Simulation summary

Rb4Mg3Cl10 in I4/mmm by r2SCAN+rVV10 => volume 26 Å³ per atom